First-principles data

[r2SCAN] TcSi2 (I4/mmm): total magnetic moment per atom = 0.00 μ_B/atom
[r2SCAN+rVV10] ZnSnAsP (I2_12_12_1): total magnetic moment per atom = 0.00 μ_B/atom